Computed values

Within r2SCAN molecular dynamics, the recoil ejection of Rh from the surface of pristine rhodium (111) surface (single trajectory, 7.48 eV recoil of the topmost Rh atom along the outward surface normal, 9 Rh–Rh bonds to the substrate, cell area 0.75 nm², T = 0 K) is found to have a Rh kinetic energy perpendicular to the surface at 145.73 fs of 0.87 eV, a Rh kinetic energy perpendicular to the surface at 187.73 fs of 0.57 eV and a Rh kinetic energy perpendicular to the surface at 241.73 fs of 0.42 eV.